Simulation summary

Li2NbOsS6 (R-3) was studied in WC (remark: doubtful: it includes the strain energy of another functional's geometry), where its formation energy from the elements equals -0.67 eV per atom.

tantalum pentoxide (Pmmn) (+0.75% biaxial strain in the (001) plane) was studied in vdW-DF, where its harmonic mean of the directional hole effective masses equals 2.245 m₀.

NiCu (P-6m2) was studied in MEAM (force field), where its total energy with respect to the P4/mmm structure equals 8.52 meV atom⁻¹.

NbNi2Ga (P4/mmm) was studied in rSCAN, where its electronic DOS in a window of about ±0.2 eV centered on the Fermi energy equals 0.648 states/eV per atom and its Fermi-surface average of v_F equals 4.657 10⁵ m/s.